DFT results

We ran harmonic transition-state theory on r2SCAN+rVV10//rev-vdW-DF2 on the reaction Rh(MeCp)* + H* → Rh* + MeCpH* on Rh(100) (MeCpH: 1-methylcyclopentadiene) (remark: the same calculation in rev-vdW-DF2 missed its lab check on barriers; a ligand is bound by another atom than usual; an adsorbate's ring lies on the surface, and has nearly left its metal; the saddle is only one stage's, and another may be higher; the barrier may be far too high, as the path may not begin at the reactant's lowest pose; DFT didn't follow the whole path) and found that its log10 of the forward rate constant in s⁻¹ (200 °C, per site at unit coverages) is -3.8, its log10 of the forward rate constant in s⁻¹ (300 °C, per site at unit coverages) is -0.9 and its log10 of the forward rate constant in s⁻¹ (400 °C, per site at unit coverages) is 1.2.
When CH$_3$CHCHC(ads) → CH$_3$CCHC(ads) + H(ads) on the Ir(100) surface is calculated with harmonic transition-state theory on RPBE//rev-vdW-DF2, the log10 of the forward rate constant in s⁻¹ (200 °C) is 6.1, the log10 of the forward rate constant in s⁻¹ (300 °C) is 7.3, the log10 of the forward rate constant in s⁻¹ (400 °C) is 8.1 and the log10 of the backward rate constant in s⁻¹ (300 °C, per site at unit coverages) is 5.9.
We ran r2SCAN on HSE06 geometries on the $\mathrm{Sn_{Si}}$-$\mathrm{Ni_{i}}$ associate in Si (charge +1, spin 1/2, about Cs symmetry, nucleus: Si with 1 Ni at 2.26 Å and 4 Si at 2.34 to 2.47 Å, 2.26 Å from the atom with the most spin) (remark: sensitive to the k-mesh) and found that its net spin on the atom (in its Voronoi cell) is 0.055 electrons.
We ran DFT (r2SCAN) on Mg on In's site next to interstitial H in zinc-blende InP (F-43m) (charge 0, C3v symmetry, local vibrational mode: the highest of 8, mainly a stretch of P-H) (remark: the cell may be too small) and found that its harmonic wavenumber is 2471 cm-1, its harmonic wavenumber (64-site cell, one k-point) is 2482 cm-1 and its harmonic wavenumber (D in place of the defect's H) is 1771 cm-1.
When the aqueous cleavage of the Si-O bond of Si(OCH3)2(CH=CH2)-OCH3 by acid hydrolysis with H3O⁺ (3 further explicit waters, etchant at 1 mol/L, an alternative to the lowest path found, associative path) is calculated with ωB97M-V/C-PCM//B3LYP-D4 (remark: this method missed its lab check; probably too high, as the hydronium must stay beside the bond), the Gibbs energy barrier at 25 °C (largest rise from the reactants or any minimum reached first) is 74.7 kJ/mol.
When monolayer ZrS2 on a polar monolayer of CuInP2Se6 (√3×√3 on 1×1 cells, rotated by 30°, the polar layer strained to fit, the polar layer's dipole away from ZrS2, which lies on its side without the Cu) is calculated with rev-vdW-DF2 with spin-orbit coupling (remark: not checked against measurements), the calculated band gap is 0.33 eV.
We ran DD-r2SCAN + one-dimensional multiphonon theory with HSE06 coupling on the $\mathrm{Be_{Ga}}$-$\mathrm{Zn_{Ga}}$ associate in GaN (M$_{tot}$ = 1 μ_B at q = +1, M$_{tot}$ = 0 μ_B at q = 0) (remark: one charge is never the lowest (negative U); from an extrapolated curve; such values missed their lab check badly, and real capture can be far faster) and found that its direct multiphonon capture cross-section at 300 K (hole capture at charge 0) is 2.7e-15 cm².
When ordered Ti-for-Cu substitution (1 per 16 Cu sites) in Cu (Fm$\bar{3}$m, no. 225) (neutral Cu$_{15}$Ti cell with Im-3m symmetry, [110] tension, lateral contraction and shears free to relax) is calculated with DFT-PBEsol, the true tensile stress (at 8.1% tensile strain) is 4.60 GPa, the true tensile stress (at 8.8% tensile strain) is 4.41 GPa and the true tensile stress (at 10% tensile strain) is 3.48 GPa.
When La on Hf's site next to Sn on Hf's site in monoclinic HfO2 (P21/c) (charge 0, spin 1/2, about C1 symmetry, nucleus: O with 3 Hf at 2.05 to 2.12 Å, 2.7 Å from the atom with the most spin) is calculated with hybrid DFT (HSE06), the isotropic ¹⁷O hyperfine coupling a is -5.42 MHz, the axial ¹⁷O hyperfine coupling b (A∥ = a + 2b) is -4.50 MHz, the quadrupole coupling eQVzz/h of ¹⁷O is 0.72 MHz, the field-gradient asymmetry η is 0.87, the net spin on the atom (in its Voronoi cell) is 0.025 electrons and the net s spin on the atom (in its PAW sphere) is 0.001 electrons.
We ran HSE06 + transition-state theory with r2SCAN prefactors on O vacancy in amorphous Ga–Zn–O with a cation ratio Ga:Zn of 5:1 (174-atom model no. 5) (remark: a learned potential made the glass; not checked against measurements; corrected for the glass's own relaxation) and found that its log10 of the defect's diffusivity in cm²/s (charge +2, at 100 °C) is -20.2, its log10 of the defect's diffusivity in cm²/s (charge +2, at 200 °C) is -16.3, its log10 of the defect's diffusivity in cm²/s (charge +2, at 300 °C) is -13.9 and its log10 of the defect's diffusivity in cm²/s (charge +2, at 400 °C) is -12.1.
We ran optB88-vdW//rev-vdW-DF2 on dissociation of adsorbed AlCl4 into AlCl3* and Cl* on Al-terminated ZrAl3(110) (D0₂₃ structure) (remark: the same calculation in rev-vdW-DF2 missed its lab check; no saddle was found on the path) and found that its energy of the proposed path's top above the adsorbed reactant is 0.00 eV.
We ran DFT (r2SCAN) on CuZn (Pm$\bar{3}$m, no. 221) (sheared along [1$\bar{1}$1] on (110), cell otherwise free to relax) and found that its volume change (at 1.4% shear strain) is 0.0 %, its volume change (at 3.5% shear strain) is 0.0 %, its volume change (at 4.4% shear strain) is 0.0 %, its volume change (at 5.2% shear strain) is 0.0 %, its volume change (at 5.7% shear strain) is 0.0 % and its volume change (at 6.1% shear strain) is 0.0 %.
We ran ωB97X-D3(BJ) on the activated complex through which CH$_4$ oxidatively adds to Ru(CH$_2$CHCH$_2$)$_2$ in the gas phase to yield RuH(CH$_2$CHCH$_2$)$_2$(CH$_3$) (singlet PES, step 2/2) and found that its C-H distance (bond that the reaction breaks) is 1.62 Å, its C-H Mayer bond order (bond that the reaction breaks) is 0.32, its Ru-C distance (bond that the reaction forms) is 2.13 Å, its Ru-C Mayer bond order (bond that the reaction forms) is 0.73, its Ru-H distance (bond that the reaction forms) is 1.57 Å and its Ru-H Mayer bond order (bond that the reaction forms) is 0.66.
We ran RPBE at r2SCAN's lattice on S on P's site next to interstitial H in zinc-blende GaP (F-43m) (charge 0, C3v symmetry, local vibrational mode: the 3rd highest of 3 found about its light atoms, 2-fold degenerate, in a phonon gap) (remark: its lab check passed, but had no case like this) and found that its harmonic wavenumber (64-site cell, one k-point) is 292 cm-1.
When tungsten diffusion via vacancies in PtAl$_2$ (Fm$\bar{3}$m, no. 225) (on the Al sublattice, in a pair with one Al vacancy) is calculated with PBEsol on r2SCAN geometries (remark: not checked against measurements; activation energies built on it missed their lab check), the migration barrier (in all three dimensions) is 1.62 eV and the top of the highest hop in which the guest moves (above the lowest guest-vacancy pair) is 1.62 eV.
We ran r2SCAN on r2SCAN+rVV10 geometries on reacted B2H6 (rearranged) on clean Cu$_2$O(111) slab (adsorption density 0.81 nm⁻²) (remark: another termination may be more stable; the surface is metastable, as it has a lower form; includes a rearrangement of the slab; other products may be lower) and found that its shift of the vacuum level by the adsorbate (relative to the adsorbate-free surface) is 0.23 eV.
We ran RPBE//r2SCAN+rVV10 on the reaction NiCl2(N2H4)2* → NiCl2(N2H4)2(g) at the added Ni atom (originally bonded to 3 Ni) on Ni(111) + adatom (simulation cell with a 1.30 nm² cross-section parallel to the surface) (remark: not checked against measurements; a state may be metastable; another spin state is close in energy) and found that its desorption energy of the etch product is 0.47 eV.
We ran PBEsol ΔSCF on r2SCAN+rVV10 geometries on a surface Ta atom (bonded to 5 N, and to N of the adsorbate; 0.4 Å below the adsorbate-free surface's top heavy atom; one of 2 alike) beside intact adsorbed W(NtBu)2(NMe2)2 on bare cubic TaN(100), distorted (coverage 0.65 per nm²) (remark: its lab check passed, but had no case like this; the thin slab distorts; the surface is metastable, as it has a lower form; the slab is probably too thin, so it may be 0.4 eV off; its calibration, in a metal, may not carry over; at best metastable, as a reacted form is lower; a bond of the surface opens) and found that its core-level Ta 4f7/2 binding energy (from the Fermi level, calibrated to one measured line) is 23.69 eV.
When interstitial oxygen near the interfaces of SiO$_2$ with the two polar faces of 4H-SiC (model 3) (1.0 Å into the amorphous SiO$_2$ from interface 1, the Si face, (0001), of 4H-SiC against SiO$_2$, bonded to 2 Si at charge 0, bonded to 2 Si at charge -2) is calculated with hybrid DFT (HSE06) (remark: one site in one model; its rebonding leaves an atom further out short of a bond; the defect moves or rebonds away from this site), the net spin moment (charge state -1) is 1 μB, the length of the O atom's shortest bond, to Si (charge state -1) is 1.631 Å, the intrinsic atomic orbital (IAO) charge of the O atom (charge state -1) is -0.89 e and the largest Hirshfeld spin of one atom, on C (charge state -1) is 0.62 μB.
When the O atom (of those within 4 Å) whose 1s level changes most at an O vacancy (charge +2) in amorphous In2O3 is calculated with r2SCAN with half a core hole (remark: such values missed their lab check; a learned potential made the glass; some sites aren't minima in HSE06; some sites include a lasting rearrangement of the glass), the shift of the onset of the O K-edge absorption (relative to the same atom without the defect, mean over 29 sites) is -0.21 eV, the shift of the onset of the O K-edge absorption (relative to the same atom without the defect, lowest of 29 sites) is -0.86 eV, the shift of the onset of the O K-edge absorption (relative to the same atom without the defect, highest of 29 sites) is 0.31 eV, the scatter (1σ) of the shift of the onset of the O K-edge absorption (over 29 sites) is 0.32 eV, the shift of the onset of the O K-edge absorption (relative to the same atom without the defect, mean over the 17 sites where it's bonded to 3 In) is -0.20 eV and the shift of the onset of the O K-edge absorption (relative to the same atom without the defect, mean over the 11 sites where it's bonded to 4 In) is -0.26 eV.
When a Ga atom (bonded to 4 O at 1.80 to 1.90 Å; 2.4 Å from the defect's centre; 6.8 Å into the amorphous InGaZnO4 from the interface) at an O vacancy with added 2 H (charge +4; 5.5 Å into the amorphous InGaZnO4 from the interface) in a stack of a-HfO$_2$/a-InGaZnO$_4$ stack is calculated with PBEsol ΔSCF on HSE06 geometries (remark: atoms' shifts narrowly missed their lab check; one small model of the interface; includes a wider rearrangement of the stack; atoms move off their sites; the passivant doesn't stay bonded at the defect), the core-level Ga 2p binding-energy shift (relative to the mean line inside the amorphous InGaZnO4 without the defect) is 0.73 eV, the initial-state part of the Ga 2p shift (relative to the mean line inside the amorphous InGaZnO4 without the defect) is 0.70 eV and the final-state (screening) part of the Ga 2p shift (relative to the mean line inside the amorphous InGaZnO4 without the defect) is 0.03 eV.
When cleavage on the (100) plane of Cu3Au (Pm-3m) (L12 structure) is calculated with DFT (r2SCAN) (remark: this method missed its lab check; leaves out plastic flow and lattice trapping), the Griffith mode-I fracture toughness (lowest over the crack front's directions) is 0.69 MPa m^0.5 and the Griffith mode-I fracture toughness (highest over the crack front's directions) is 0.72 MPa m^0.5.
We ran PBE0-D3(BJ) on r2SCAN+rVV10 geometries on the reaction Zn-O + CH3OH → Zn-OCH3 + H-O of one molecule with one Zn-O bond in InGaZnO$_4$ glass (one site picked for a low TS, d(Zn–O) = 2.05 Å, CN(attacked Zn) = 4 O, CN(leaving O) = 2 Ga + 2 Zn, angles to the bond at O = 99°, 113°, 126°) (remark: the same calculation in r2SCAN+rVV10 missed its lab check on reaction energies; a learned potential made the glass; other bonds change too; the search is unsure in glasses with a metal; the molecule falls apart with no barrier) and found that its reaction energy (from the free gas and the empty glass, negative if favourable) is 0.73 eV.
We ran hybrid DFT (HSE06) on $\mathrm{Tc_{Ti}}$ in rutile (TiO$_2$) (charge +2, spin 1/2, about C2 symmetry, nucleus: O with 3 Ti at 1.87 to 2.00 Å, 4.6 Å from the atom with the most spin, mean of 4 alike) and found that its principal ¹⁷O hyperfine value (smallest in size) is -0.44 MHz, its principal ¹⁷O hyperfine value (middle in size) is -0.50 MHz, its principal ¹⁷O hyperfine value (largest in size) is -1.70 MHz and its core-polarization part of the isotropic ¹⁷O hyperfine coupling is 0.20 MHz.